[hybrid DFT (HSE06)] germanium-I, substitutional vanadium, at the measured lattice, charge -1, spin 1, about Td symmetry, nucleus: V with 4 Ge at 2.46 to 2.47 Å, part of the defect and with the most spin (remark: transition-metal guests' couplings missed their lab check; the orbital term is left out, and may be large): principal ⁵¹V hyperfine value (smallest in size) = -40.1 MHz, principal ⁵¹V hyperfine value (middle in size) = -40.1 MHz, principal ⁵¹V hyperfine value (largest in size) = -40.1 MHz, core-polarization part of the isotropic ⁵¹V hyperfine coupling = -279 MHz